Computed values

r²SCAN gives the Ca-La-Ag-Al compound Ca2LaAg2Al7 (space group R-3m, No. 166) a wavelength (dip in reflectance) of 440 nm and a reflectance (dip in reflectance) of 55 %.